First-principles data

Ga2NPV4 in P-3m1, (1,1) superlattice by PBEsol -> density of states within about 0.4 eV of the Fermi energy 0.831 states/eV per atom
RuPtNi2Si4 in Pm, 1 + 1 superlattice by PBE (remark: doubtful: the average over energy may be far from the value at the Fermi level itself, and can even change the other way) -> density of states within about 0.4 eV of the Fermi energy 0.330 states/eV per atom